Computed values

Calculations on Ag2Zn3 (space group I4/mmm) with r2SCAN yield a (ρλ)_max (worst transport axis) of 10.3 ×10⁻¹⁶ Ω m². Calculations on orthorhombic Sr₂Ni₃Si₂ (space group Pmma, No. 51) with r2SCAN yield a (ρλ)_max (worst transport axis) of 90.2 ×10⁻¹⁶ Ω m². With r2SCAN, we obtain for rhombohedral Sc₄PdZn₂Ga (space group R-3m, No. 166) a (ρλ)_max (worst transport axis) of 15.8 ×10⁻¹⁶ Ω m². With r2SCAN, we obtain for orthorhombic TiIr₆Ga₅ (space group Immm, No. 71) a (ρλ)_max (worst transport axis) of 34.8 ×10⁻¹⁶ Ω m². With r2SCAN, we obtain for trigonal MgZr₂Cu₃ (space group P-3m1, No. 164) a (ρλ)_max (worst transport axis) of 25.5 ×10⁻¹⁶ Ω m². Calculations on tetragonal Sc₅Ru₄Rh (space group P4/mmm, No. 123) with r2SCAN yield a (ρλ)_max (worst transport axis) of 11.0 ×10⁻¹⁶ Ω m². Calculations on YScGaGe (space group Amm2) with r2SCAN yield a (ρλ)_max (worst transport axis) of 109 ×10⁻¹⁶ Ω m². With r2SCAN, we obtain for orthorhombic V₂CrPd₆ (space group Fmmm, No. 69) a (ρλ)_max (worst transport axis) of 37.0 ×10⁻¹⁶ Ω m². With r2SCAN, we obtain for La4Pd3Zn (space group Pmm2) a (ρλ)_max (worst transport axis) of 28.7 ×10⁻¹⁶ Ω m². With r2SCAN, we obtain for orthorhombic CaFe₂Al (space group Pmma, No. 51) a (ρλ)_max (worst transport axis) of 27.8 ×10⁻¹⁶ Ω m² and a current spin polarisation P of 61 %. With r2SCAN, we obtain for monoclinic Sr₂Ag₆ZnIn (space group C2/m, No. 12) a (ρλ)_max (worst transport axis) of 29.6 ×10⁻¹⁶ Ω m². With r2SCAN, we obtain for Nb3PSe3 (space group P63/m) a (ρλ)_max (worst transport axis) of 51.1 ×10⁻¹⁶ Ω m². With r2SCAN, we obtain for tetragonal Ir₂FeAl (space group P4/mmm, No. 123) a (ρλ)_max (worst transport axis) of 31.9 ×10⁻¹⁶ Ω m² and a current spin polarisation P of 22 %. With r2SCAN, we obtain for orthorhombic Sr₄Ga₃Sn (space group Pmm2, No. 25) a (ρλ)_max (worst transport axis) of 110 ×10⁻¹⁶ Ω m² and a current spin polarisation P of -14 %. Calculations on monoclinic Ag₂Au₂Zn₇ (space group C2/m, No. 12) with r2SCAN yield a (ρλ)_max (worst transport axis) of 12.0 ×10⁻¹⁶ Ω m². With r2SCAN, we obtain for orthorhombic Rh₅IrPt₆ (space group Immm, No. 71) a (ρλ)_max (worst transport axis) of 4.54 ×10⁻¹⁶ Ω m². Calculations on orthorhombic CaCuZn₃ (space group Cmcm, No. 63) with r2SCAN yield a (ρλ)_max (worst transport axis) of 15.8 ×10⁻¹⁶ Ω m². With r2SCAN, we obtain for orthorhombic Ca₃Ni₄Si₄ (space group Immm, No. 71) a (ρλ)_max (worst transport axis) of 36.6 ×10⁻¹⁶ Ω m². With r2SCAN, we obtain for monoclinic Ca₂Mg₃Cu₄ (space group C2/m, No. 12) a (ρλ)_max (worst transport axis) of 19.3 ×10⁻¹⁶ Ω m². Calculations on orthorhombic Hf₂ZrCo (space group Cmcm, No. 63) with r2SCAN yield a (ρλ)_max (worst transport axis) of 33.5 ×10⁻¹⁶ Ω m². Calculations on Sr2IrCu3Ga4 (space group P-4m2) with r2SCAN yield a (ρλ)_max (worst transport axis) of 34.4 ×10⁻¹⁶ Ω m². Calculations on tetragonal La₄Ir₂Pt (space group I-42d, No. 122) with r2SCAN yield a (ρλ)_max (worst transport axis) of 119 ×10⁻¹⁶ Ω m². With r2SCAN, we obtain for tetragonal Sr₂MnPd₄Ge₃ (space group P-4m2, No. 115) a (ρλ)_max (worst transport axis) of 62.7 ×10⁻¹⁶ Ω m². With r2SCAN, we obtain for monoclinic Ge₂SbO₆ (space group C2/c, No. 15) a (ρλ)_max (worst transport axis) of 164 ×10⁻¹⁶ Ω m². Calculations on orthorhombic CrRh₆In₅ (space group Cmmm, No. 65) with r2SCAN yield a (ρλ)_max (worst transport axis) of 31.8 ×10⁻¹⁶ Ω m². With r2SCAN, we obtain for monoclinic NiCu₄Al₅ (space group C2/m, No. 12) a (ρλ)_max (worst transport axis) of 15.1 ×10⁻¹⁶ Ω m². Calculations on Ba2Rh5Ge4 (space group Fmmm) with r2SCAN yield a (ρλ)_max (worst transport axis) of 43.7 ×10⁻¹⁶ Ω m². With r2SCAN, we obtain for ScTaSn (space group P4/nmm) a (ρλ)_max (worst transport axis) of 31.3 ×10⁻¹⁶ Ω m² and a current spin polarisation P of 19 %. Calculations on YPdAg2 (space group Cmcm) with r2SCAN yield a (ρλ)_max (worst transport axis) of 32.4 ×10⁻¹⁶ Ω m². Calculations on tetragonal Nb₅MnRu₁₀B₄ (space group P4/m, No. 83) with r2SCAN yield a (ρλ)_max (worst transport axis) of 41.0 ×10⁻¹⁶ Ω m² and a current spin polarisation P of 1 %. Calculations on tetragonal YPt₂AlSi (space group P4/nmm, No. 129) with r2SCAN yield a (ρλ)_max (worst transport axis) of 21.1 ×10⁻¹⁶ Ω m². With r2SCAN+rVV10, we obtain for orthorhombic La₂NiSe (space group Cmcm, No. 63) a (ρλ)_max (worst transport axis) of 78.2 ×10⁻¹⁶ Ω m².